1. SmRu2Si2 [I4/mmm], (001) surface: DFT-LDA surface energy σ 1.76 J m⁻²
2. hexagonal CuKTe [P6_3/mmc, #194]: an optimally tuned hybrid (PBE-based, with a spin-orbit correction) theoretical lowest direct band gap minus fundamental band gap from the optimally tuned hybrid 0.00 eV
3. BaIrO2 [Cmcm]: r2SCAN meta-GGA mass per unit volume 8.68 g/cm3, formation energy with respect to competing phases 110 meV per atom, E_coh 5.45 eV per atom, electronic DOS g(E_F) 0.27 per eV per atom
4. trigonal B3HgMgZr [P-3m1, #164]: r2SCAN meta-GGA formation energy per atom -0.58 eV per atom